Simulation summary

## germanium (Ge), interstitial Co (Co_i), charge +1, 2 unpaired electrons, no free-carrier scattering, 1e20 defects/cm³
HSE06 (partly with r2SCAN force constants) + T-matrix and Boltzmann transport results
remark: the same calculation in r2SCAN missed its lab check on dopants that give free carriers; leaves out scattering by the defect's spin or reorientation
mean phonon-defect scattering rate (0.5 THz): 0.0087 ns⁻¹
mean phonon-defect scattering rate (1 THz): 0.19 ns⁻¹
mean phonon-defect scattering rate (1.5 THz): 1.6 ns⁻¹
mean phonon-defect scattering rate (2 THz): 12 ns⁻¹
mean phonon-defect scattering rate (3 THz): 18 ns⁻¹
mean phonon-defect scattering rate (4 THz): 52 ns⁻¹

## bixbyite In2O3 in Ia-3, As on O's site, charge +3, As relaxed off the site, like an interstitial beside a vacancy, no free-carrier scattering, 1e20 defects/cm³
r2SCAN + T-matrix and Boltzmann transport results
remark: this method missed its lab check on dopants that give free carriers; the defect's scattering is probably a little low
mean phonon-defect scattering rate (0.5 THz): 0.32 ns⁻¹
mean phonon-defect scattering rate (1 THz): 7.6 ns⁻¹
mean phonon-defect scattering rate (1.5 THz): 120 ns⁻¹
mean phonon-defect scattering rate (2 THz): 150 ns⁻¹
mean phonon-defect scattering rate (3 THz): 180 ns⁻¹
mean phonon-defect scattering rate (4 THz): 160 ns⁻¹